First-principles data

## Ti-Au compound TiAu$_{4}$ [I4/m], (101)-oriented surface, 10.1 Å slab
r2SCAN results
WF: 5.06 eV